Calculated properties

According to binary-encounter-Bethe (BEB) theory on Hartree-Fock orbitals with an ωB97M-V threshold, gaseous SiH3(NMe2) (name: (dimethylamino)silane) (remark: not checked against measurements) has a total EI cross section (70 eV) of 11.9 Å², a total EI cross section (100 eV) of 11.5 Å², a total EI cross section (200 eV) of 8.99 Å², a total EI cross section (500 eV) of 5.20 Å² and a total EI cross section (1000 eV) of 3.13 Å².

According to r²SCAN+rVV10, the band of the up-and-down vibration of H bonded to three Co (one mode per cell) at the reacting site after the step EtSH → SEt* + H* (EtSH dissociates at a bond to H) on bare Co(0001) (0.8 nm² cell) (remark: such values missed their lab check in r2SCAN+rVV10; the product may have lower forms) has a harmonic frequency ω of 1196 cm^-1 and a harmonic frequency with H replaced by D of 850 cm^-1.

According to HSE06 on r²SCAN+rVV10 geometries, a 6-layer stack of InSe in AbbA BccB AbbA BccB AbbA BccB stacking (stacking order: bottom → top, anions: uppercase) (remark: not checked against measurements) has a vacuum-aligned VBM at Γ (upper-side vacuum) of -5.846 eV, a layer 1 character of the valence-band maximum (bottom layer = 1) of 7 %, a layer 2 character of the valence-band maximum (bottom layer = 1) of 17 %, a layer 3 character of the valence-band maximum (bottom layer = 1) of 26 %, a layer 4 character of the valence-band maximum (bottom layer = 1) of 25 % and a layer 5 character of the valence-band maximum (bottom layer = 1) of 18 %.

At the ωB97X-D3(BJ) level, gaseous Mo(MeCp)(CO)2(NO)⁻ (doublet, anion of: dicarbonyl(methylcyclopentadienyl)(nitrosyl)molybdenum) shows a zero point energy (ZPE) of 3.690 eV.

At the DFT (PBEsol) level, LaPtSi₂ (#63) (DFT-r2SCAN optimised structure, c_0 < a_0 < b_0) shows a product of bulk resistivity and electron mean free path for current along a, with constant mean free path of 13.7 ×10⁻¹⁶ Ω m², a (ρ₀λ)_b, constant mean free path of 29.5 ×10⁻¹⁶ Ω m², a c-axis ρ₀λ figure of merit in the constant-mean-free-path approximation of 14.0 ×10⁻¹⁶ Ω m² and a ρλ (constant λ, from direction-averaged σ) of 16.8 ×10⁻¹⁶ Ω m².

At the r²SCAN+rVV10//rev-vdW-DF2 level, the reaction Ni(tmeda)Cl2* + Al(N(CH3)2)2* → Ni(tmeda)Cl* + Al(N(CH3)2)2Cl* on Al/Ni-terminated NiAl(110) (tmeda: tetramethylethylenediamine) (remark: the same calculation in rev-vdW-DF2 missed its lab check; no saddle was found on the path) shows an energy barrier of the proposed pathway from the isolated adsorbed reactants of 0.35 eV.

According to r²SCAN-D4//ωB97X-D3(BJ), the gas-phase dissociative electron attachment e⁻ + PH2(NH2) → PH2 + NH2⁻ (remark: not checked against measurements) has a thermodynamic threshold (T = 0 K) of 2.42 eV.

According to HSE06 on r²SCAN geometries, an O atom (bonded to 1 In and 3 Zn; 3.96 Å from the defect) at interstitial H (charge -1; as H on metal; nearest metals Zn at 1.6 Å, Zn at 1.9 Å, In at 2.7 Å, Zn at 2.9 Å and Zn at 2.9 Å) in amorphous ternary oxide containing indium and zinc in a mole ratio of 1 to 3 (remark: such values missed their lab check; a learned potential made the glass; usually not the lowest form at this charge; includes a lasting rearrangement of the glass) has a C_Q(¹⁷O) of -0.85 MHz.

According to ωB97M-V/SMD//B3LYP-D4, the aqueous oxidation of the Si-H bond of SiH-H on an edge of a ten-atom cage cut from silicon and capped with H, as on a (100) face (a cluster model of silicon) by H2O2 (extra explicit H2O: 3, etchant: 1 mol/L, reaction type: multistep oxidation) (remark: this method missed its lab check) has a gas-phase electronic contribution to the activation free energy at 25 °C of 58.9 kJ mol⁻¹, a ΔΔG‡_solv (continuum model, 25 °C) of 30.7 kJ mol⁻¹, a ΔZPVE term in ΔG‡ (25 °C) of -4.0 kJ mol⁻¹, a thermal enthalpy correction to ΔG‡ (excluding ZPE) at 25 °C of 1.7 kJ mol⁻¹ and an entropy correction (-TΔS) to the Gibbs activation energy at 25 °C of 49.9 kJ mol⁻¹.

According to r²SCAN+rVV10, P42/nmc Hf₀.₅Zr₀.₅O₂ containing 6.25 cation% Al, compensating O vacancies on 1.56% and further uncompensated O vacancies on 3.12% of the O sites (zero pressure, one Hf₁₅Zr₁₅Al₂O₆₁ SQS) (remark: this method missed its lab check; the cell is held, and may deform if free; functionals disagree widely) has a mean static relative permittivity at constant strain of 64.7, a smallest principal static relative permittivity, strain-clamped of 18.9, a middle eigenvalue of the static dielectric tensor at fixed strain of 61.7 and a highest principal static k value at fixed strain of 113.7.

At the LC-ωPBE-D3(BJ)/SMD//B3LYP-D4 level, the aqueous-phase peracetic acid oxidation of the Si-Ge bond in a SiH₂(OH)-GeH₃ cluster representing SiGe (extra explicit H2O: 3, etchant: 1 mol/L, reaction type: multistep oxidation) (remark: this method missed its lab check; the change with temperature is unreliable; ωB97M-V's barriers for Ge and SiGe are far above those from measured etch rates) shows a log10(k_Eyring/s⁻¹) per bond at 80 °C with 1 mol/L etchant of -3.6.

At the r²SCAN+rVV10 level, ZrO₂:Ni (6.25 cat%) in the monoclinic P21/c phase with compensating V_O on 3.12% of sites (zero pressure, one Zr₃₀Ni₂O₆₂ SQS) shows a density (ρ) of 5.712 g/cc and an effective IR-active phonon frequency of 350 cm^-1.

At the r²SCAN+rVV10 level, a single Pt adatom on Pt(110)-(1×2), with missing rows (remark: the program warned about an electronic state; the slab's magnetism may be an artefact) shows an adatom–Pt bond length (shortest) at the most stable site of 2.61 Å, an adsorption height at the most stable site, measured from the clean surface's topmost atom of 0.06 Å, a q_Bader at the most stable adsorption site of 0.01 e and an unsigned Hirshfeld spin moment of the adatom in its ground-state adsorption site of 0.08 Bohr magnetons.

At the LC-ωPBE-D3(BJ)/SMD//B3LYP-D4 level, the aqueous cleavage of the Si-H bond of SiF3-H by OH⁻ (3 further explicit waters, etchant at 1 mol/L, associative path) (remark: this method missed its lab check; the change with temperature is unreliable) shows a log10(k_Eyring/s⁻¹) per bond at 80 °C with 1 mol/L etchant of -1.5.

According to transition-state theory on r²SCAN+rVV10, the reaction O-H* + Ru(EtCp)2 → O-Ru(EtCp)* + EtCpH (Ru(EtCp)2 = bis(ethylcyclopentadienyl)ruthenium) at a full inhibitor layer of ethanol (bound by EtOH + OH* → C2H5O* + H2O; 4.1 per nm²), less one molecule per cell, on amorphous TiO2 with 4.1 OH per nm² (1.46 nm² cell, gas at 10 Pa) (remark: not checked against measurements; an unconfirmed saddle; one patch of a glass that a learned potential made; with estimated vibrations) has an Arrhenius activation energy for reaction from the adsorbed state (250 °C) of 2.25 eV, a log₁₀ of the Arrhenius prefactor for the surface reaction starting from the adsorbed state, in s⁻¹, at 250 °C of 12.7, a lg(k/s⁻¹) for the reaction starting from the adsorbed state, 250 °C of -9.0, a common logarithm of the rate coefficient for the reverse process (per second) at 250 °C of 4.9 and a log10 of the reaction probability per impingement at T = 250 °C of -21.0.

At the HSE06 hybrid DFT level, beta-Mn-type Mo₃Re₂C (structure optimized with r2SCAN) shows a ρλ at constant λ of 19.8 ×10⁻¹⁶ Ω m².

According to HSE06 hybrid DFT, C on S's site next to interstitial H in 2H-WS2 (P63/mmc) (2H polytype, at the measured lattice, charge -1, C3v symmetry, local vibrational mode: the highest of 4, mainly a stretch of C-H) has a harmonic frequency ω of 3144 cm^-1.

At the r2SCAN meta-GGA level, a suspended (110)-oriented film, 0.63 nm in thickness, of RuAl (#221) (3-atomic-layer slab, ordered F adsorption on the top side at a coverage of 7.9 × 10¹⁴ atoms/cm²) (remark: not checked against measurements) shows an E_ads per F atom (vs. ½ F₂, negative = exothermic, ZPE excluded) of -3.75 eV.

According to B2GP-PLYP-D3(BJ)//ωB97X-D3(BJ), the unimolecular decomposition of TaCl₅(AsH₃)(g) to TaCl₄(AsH₃)(g) and Cl(g) (remark: not checked against measurements) has a bond dissociation energy (BDE) at 0 K of 3.78 eV.

At the r²SCAN+rVV10 level, one HF molecule on free-standing monolayer h-BN with a six-atom hole (one ring) whose 6 rim atoms each carry one H (remark: r2SCAN+rVV10 missed its lab check on the few such cases measured) shows an energy at the top of the permeation barrier, measured from the gas-phase level of 0.46 eV, a physisorption binding energy E_b (negative for a bound state) of -0.300 eV and an E_a for membrane permeation (from the physisorbed state) of 0.76 eV.

At the rev-vdW-DF2 level, the reaction Ru(Me-amd)(CO)* → Ru(CO)* + Me-amd* on Ru(10-11) (Me-amd: N,N'-dimethylacetamidinate) shows a stretched Ru-N bond length in the TS geometry (bond breaking) of 2.97 Å, a TS imaginary mode frequency with a frozen slab (absolute value) of 118 cm^-1, a net atomic Bader charges summed over the adsorbate in the transition state of -0.81 e and a zero-point energy correction to the forward activation energy of -0.04 eV.

According to HSE06 on r²SCAN+rVV10 geometries, tetragonal (P42/nmc) Hf0.5Zr0.5O2 with Y on 6.25% of the cation sites and Ta on 6.25% of the cation sites (stress-free, one quasi-random Hf14Zr14Y2Ta2O64 cell) (remark: not checked against measurements) has a theoretical E_g (counting any defect levels) of 5.52 eV.

According to ωB97X-D3(BJ), the gas-phase ligand-exchange reaction SiCl₄ + AlH(CH₃)₂ → SiHCl₃ + Al(CH₃)₂Cl has a r_Si–H (new bond in product 1) of 1.47 Å, a Mayer bond order of the new Si-H bond in the first product of 0.94, a q_Si (Hirshfeld, product 1) of 0.35 e, a newly formed Al–Cl bond distance in product 2 of 2.11 Å, a Mayer bond order of the new Al-Cl bond in the second product of 1.14 and a q_Hirshfeld(Al) in product 2 of 0.58 e.

According to r²SCAN with semicore states, an O atom (bonded to 3 In at 2.11 to 2.14 Å) in amorphous In2O3 (defect-free, quenched sample 2) (remark: such values missed their lab check; a learned potential made the glass) has a C_Q(¹⁷O) of 5.00 MHz.

At the binary-encounter-Bethe (BEB) theory on Hartree-Fock orbitals with an ωB97M-V threshold level, gaseous Mg(NH2)(NEt2) (name: amido(diethylamido)magnesium) (remark: not checked against measurements) shows a total EI cross section (50 eV) of 17.7 Å², a total EI cross section (70 eV) of 18.6 Å², a total EI cross section (100 eV) of 18.0 Å², a total EI cross section (200 eV) of 14.2 Å², a total EI cross section (500 eV) of 8.26 Å² and a total EI cross section (1000 eV) of 4.98 Å².

According to B2GP-PLYP-D3(BJ)//ωB97X-D3(BJ), the gas-phase dissociative electron attachment e⁻ + AuMe → Au + CH3⁻ (remark: not checked against measurements) has a thermodynamic threshold (T = 0 K) of 2.68 eV.

At the vdW-DF2 level, SnCl₄ on NH-covered TiN(111) (θ = 1 ML NH, next-layer N sites) (molecularly adsorbed at 1.08 per nm²) (remark: not checked against measurements; an idealized termination; at best metastable, as a reacted form is lower in r2SCAN+rVV10) shows an electronic adsorption energy ΔE_ads, exothermic negative of -1.92 eV.

According to transition-state theory on r²SCAN+rVV10, a single Pt adatom at a close-packed step of Mo(110) (remark: this method missed its lab check on barriers; the slab's magnetism may be an artefact) has a downhill hop rate across the step edge, per path, 25 °C of 0.53 s⁻¹, a downhill hop rate across the step edge, per path, 100 °C of 160 s⁻¹, a downhill hop rate across the step edge, per path, 250 °C of 110000 s⁻¹ and a downhill hop rate across the step edge, per path, 400 °C of 3.9e+06 s⁻¹.

At the scalar-relativistic ωB97M-V level, an isolated P⁰–Xe⁰ atom pair (collision: head-on, energy: CM frame, electronic state: lowest found) (remark: not checked against measurements) shows an internuclear separation at closest approach for E = 1000 eV of 0.576 Å and an internuclear separation at closest approach for E = 3000 eV of 0.3857 Å.

At the r2SCAN meta-GGA level, a vacancy–Si defect pair (V_O–Si_Hf) in HfZrO₄ (#7) (polar orthorhombic phase, alternating Hf/Zr (001) layers, charge state -2, O site coordinated by 2 Hf (2.04–2.13 Å) and 1 Zr (2.17 Å)) (remark: such values missed their lab check, which had only other elements; the frozen core may make Hf's shifts 10 to 20% too large) shows an initial-state Hf 4f core-level shift ΔE_B with respect to the perfect crystal for the atom at 2.8 Å from the defect centre of -0.33 eV, an initial-state Hf 4f core-level shift ΔE_B with respect to the perfect crystal for the atom at 4.0 Å from the defect centre of -0.54 eV and an initial-state Hf 4f core-level shift ΔE_B with respect to the perfect crystal for the atom at 4.4 Å from the defect centre of -0.49 eV.

At the r2SCAN meta-GGA level, Al on Ni's site paired with interstitial Ni in Al3Ni (Pnma) (lowest such form found) shows a point-defect relaxation volume from a 128-site supercell calculation of 19.4 Å^3.

At the r²SCAN + SOC level, AlB2-type ZrB₂ (structure optimized with r2SCAN) shows a product of bulk resistivity and electron mean free path for current along a, with constant mean free path of 22.3 ×10⁻¹⁶ Ω m², a c-axis ρ₀λ figure of merit in the constant-mean-free-path approximation of 24.6 ×10⁻¹⁶ Ω m² and a ρλ (constant λ, from direction-averaged σ) of 23.0 ×10⁻¹⁶ Ω m².